{"compound": "trigonal iron silicide Fe5Si", "space_group": "P-3m1", "method": "PBEsol+DMFT at 600 K with a fixed double counting", "magnetic ions' share of the states at the poorer edge of the gap by DMFT, taken as 0 if there is no gap or a wide band sets it [%]": 0.00}
{"compound": "magnesium oxide", "method": "the RPA on formation and cohesion (on r2SCAN's orbitals)", "cohesive energy by the RPA [eV per atom]": 4.98, "formation energy by the RPA [eV per atom]": -3.07, "experiment": "cohesive energy = 1000 kJ/mol (not a direct heat of vaporisation), formation enthalpy = -601.7 kJ/mol, or -3.1181 eV/atom (periclase, 298 K, coarse crystals)"}
{"compound": "Y3Ni3Ga8", "space_group": "Immm", "system": "(001) surface, no spin", "method": "PBEsol", "work function [eV]": 3.63}
{"compound": "Al4C2SeS", "space_group": "Pc", "method": "r²SCAN", "formation energy [eV per atom]": -0.65}
{"compound": "TiGeSi", "space_group": "Fdd2", "method": "PBEsol", "volume [Å³ per atom]": 14.6}
{"compound": "monoclinic Fe-Ni compound Fe3Ni8", "space_group": "C2/m", "method": "r²SCAN", "calculated band gap [eV]": 0.00}
{"compound": "trigonal Ti-Nb-Al compound Ti3NbAl2", "space_group": "P-3m1", "system": "(10-10) surface", "method": "PBEsol", "surface energy [J/m²]": 2.37}
{"compound": "cryolite-type potassium hexafluoroyttrate", "space_group": "P2_1/c", "method": "HSE06", "calculated least direct gap [eV]": 8.84, "calculated band gap with spin-orbit coupling [eV]": 8.74}
{"compound": "hexagonal barium beryllium oxide BaBe3O4", "space_group": "P-62c", "method": "r²SCAN", "bulk modulus [GPa]": 144}
{"compound": "tetragonal sodium gallium sulfide NaGaS2", "space_group": "I-42d", "method": "r²SCAN", "formation energy [eV per atom]": -1.13}
{"compound": "orthorhombic Y-Co-Ga compound YCo6Ga6", "space_group": "Immm", "method": "r²SCAN", "density [g/cm³]": 8.00, "energy above competing phases [meV/atom]": -16, "cohesive energy [eV/atom]": 4.12, "states at Fermi level [per eV per atom]": 0.48}
{"compound": "rhombohedral sodium indate", "space_group": "R-3m", "method": "HSE06", "calculated band gap [eV]": 3.59, "experiment": "band gap = 3.9 eV (powder)"}
{"compound": "tetragonal spinel copper chromite", "method": "HSE06", "net magnetic moment [μB per atom]": 1.00, "experiment": "saturation moment per atom = 0.071 μB (tetragonally distorted normal spinel)"}
{"compound": "orthorhombic cobalt gallium germanide Co3Ga2Ge", "space_group": "Cmmm", "method": "r²SCAN", "bulk modulus [GPa]": 186}
{"compound": "orthorhombic Mn-Ir compound Mn3Ir5", "space_group": "Cmmm", "method": "r²SCAN", "bulk modulus [GPa]": 248}
{"compound": "trigonal Al2Mg2Te2Se3", "space_group": "P-3m1", "method": "r²SCAN", "net magnetic moment [μB per atom]": 0.00}